Simulation summary

ordered In1.5Al0.5O3 (space group No. 146) was studied in MACE-MPA-0 (machine-learned potential), where its bulk modulus equals 165 GPa. MoSSe (space group P-6m2) (+3% uniaxial strain along [11-20]) was studied in rev-vdW-DF2, where its lattice constant a equals 3.239 Å, its lattice constant c equals 12.61 Å, its density equals 5.893 g/cm³, its mean distance to the nearest neighbour equals 2.467 Å, its shortest distance from S to its first shell of neighbours equals 2.416 Å and its longest distance from S to its first shell of neighbours equals 2.443 Å. A 2D form of W2NbS3Se3 was studied in DFT-PBE, where its mean distance to the nearest neighbour equals 2.464 Å, its height between the outermost atoms equals 3.493 Å, its lattice constant a equals 3.317 Å, its lattice constant b equals 17.20 Å and its mean distance from the Nb site to its 6 nearest neighbours equals 2.529 Å. Within DFT (r2SCAN), TiNb2MoCo8 (space group No. 115) (ε_biax = +2% in the (100) plane) (remark: doubtful) is found to have a density of states within about 0.4 eV of the Fermi level of 1.104 states/eV per atom, a spin polarisation near the Fermi level of -21.53 % and a largest spin moment on one atom of 1.839 μB. Ca5OSe4 (space group I4/mmm) was studied in SevenNet-l3i5 (machine-learned potential), where its formation energy equals -2.07 eV per atom. Within DFT (r2SCAN), MnSiSb2 (space group No. 156) is found to have a net magnetic moment of 0.95 μB per atom. CsKMgSe2 (space group No. 115) was studied in DFT-PBEsol, where its density equals 3.510 g/cm³, its mean distance to the nearest neighbour equals 2.977 Å, its lattice constant a equals 4.844 Å, its lattice constant c equals 7.142 Å and its mean distance from the Se site to its 2 nearest neighbours equals 2.751 Å. Within DFT (LDA), WVO4 (space group No. 65) is found to have a longest distance from V to its first shell of neighbours of 1.920 Å.